Calculations on the band of the O-H stretch of OH bonded to Si (one mode per cell) at the reacting site before the step O-SiMe3* + SiCl4 → O-SiCl3* + SiMe3Cl (earlier: SiMe3(NMe2) binds at O-H and loses NMe2 as HNMe2) on α-cristobalite SiO₂(101) slab bearing 4.9 single silanols (≡Si-OH) per square nanometer of surface (1.6 nm² cell) with HSE06-D3(BJ) (remark: not checked against measurements) yield an infrared intensity per cell for polarization perpendicular to the surface of 36 km/mol.